DFT results

1. Cu2Sc2O5 (Pna21, no. 33): r2SCAN meta-GGA net moment 0.00 μB per atom
2. ZrOsP (P-62m, no. 189): r2SCAN meta-GGA net moment 0.00 μB per atom
3. Mo3Al2B12 (Cmmm): r2SCAN meta-GGA net moment 0.00 μB per atom
4. ZnSiN2 (P41212, no. 92): r2SCAN meta-GGA net moment 0.00 μB per atom
5. Cs2As6Te (P1, no. 1): r²SCAN+rVV10 net moment 0.00 μB per atom
6. Ti8C3N4 (P1): r2SCAN meta-GGA net moment 0.00 μB per atom
7. Na3Ta8N12 (C2/m, no. 12): r2SCAN meta-GGA net moment 0.00 μB per atom
8. Cs3Gd2I9 (P63/mmc, no. 194): r²SCAN+rVV10 (remark: the magnetic order is undecided) net moment 0.00 μB per atom